First-principles data

At the PBEsol+D3(BJ) level, Ga5AlN6 (R3) (+0.5% uniaxial strain parallel to [0001]) shows a harmonic mean of the directional hole effective masses of 0.534 m0.
According to GGA-PBE, LaYAl2O6 (I-42m) (remark: doubtful) has a harmonic mean of the directional hole effective masses of 1.114 m0.
At the GGA-PBE level, Hf3ZrO8 (P-42m) (remark: doubtful) shows a harmonic mean of the directional hole effective masses of 1.276 m0.
According to r2SCAN+D4, InGaSSe (Pm) (+1.5% uniaxial strain parallel to [100]) has a harmonic mean of the directional hole effective masses of 0.296 m0.
According to vdW-DF-cx, ScIn2AlN4 (Cmmm) (remark: doubtful) has a harmonic mean of the directional hole effective masses of 0.601 m0.
According to GGA-PBE, CrMo3O12 (Pm) has a harmonic mean of the directional hole effective masses of 1.803 m0.
At the GGA-PBEsol level, SnGe2SiO8 (P3m1) shows a harmonic mean of the directional hole effective masses of 2.800 m0.
At the GGA-PBE level, Sc4AlN5 (C2/m) (+1.5% biaxial strain in the (010) plane) (remark: doubtful: the gap is so narrow that the bands may be inverted) shows a harmonic mean of the directional hole effective masses of 0.403 m0.